r2SCAN+rVV10 gives BrO2PbSb (space group Cmcm) a modulus of elasticity in shear of 28 GPa and an E of 72 GPa.
r²SCAN gives B4O12Si3 (space group R3) a calculated density of 1.06 g/cc, a decomposition energy (negative if stable) of 72 meV per atom and an atomisation energy per atom of 6.53 eV atom⁻¹.
rev-vdW-DF2 predicts that Y2SeBr3 (space group Imm2) has a V/N of 29.9 Å³/atom.
the learned potential PET-MAD, at its own relaxed structure and not DFT's predicts that Ag2Mg2Sr (space group I4/mmm) has a MLIP-relaxed volume of 25.46 Å³/atom, a ML-potential energy of formation for structures optimised with the same potential of -0.132 eV atom⁻¹ and a MLIP energy above competing phases (MLIP-relaxed structures) of 105 meV per atom.
r2SCAN+rVV10 predicts that InScSe4Tl2 (space group I-42m) has a V/N of 27.7 Å³/atom.
HSE06 predicts that TlAlSe2 (space group I4/mcm) has a magnetization M of 0.00 Bohr magnetons per atom.
PBE gives Ir15V2Zr3 (space group P4/mmm) a formation enthalpy of -0.64 eV atom⁻¹.
r²SCAN gives Ac12Ni2Sn3 (space group I4/mmm) a formation enthalpy of -0.31 eV atom⁻¹.
r²SCAN predicts that Cu2InTi2 (space group P4/mbm) (spin-restricted) has a V/N of 15.5 Å³/atom.
r2SCAN+rVV10 predicts that Br8TaY (space group I-4) has a magnetization M of 0.00 Bohr magnetons per atom.
r2SCAN+rVV10 gives Bi4Se3S3 (space group Pmn21) a formation enthalpy of -0.43 eV atom⁻¹.
r²SCAN predicts that CuLi2Mn3P3 (space group Imm2) has a highest magnetic moment on any atom of 3.92 Bohr magnetons, a μ_0M_s of 0.00 T and a FM stabilisation energy against the most favourable competing order of -275 meV per magnetic atom.